r2SCAN+rVV10 gives the (0001) surface of BaPtZn (space group P63/mmc) a work function φ of 2.1 eV.
r2SCAN gives the (201) face of Pd2YSi (space group Pnma) a work function φ of 3.9 eV.
r2SCAN predicts that the (001) face of Pd2RaP2 (space group P4/mmm) has a work function φ of 1.2 eV.
r2SCAN predicts that the (111) face of Rh2CaB2 (space group Fddd) has a work function φ of 3.3 eV.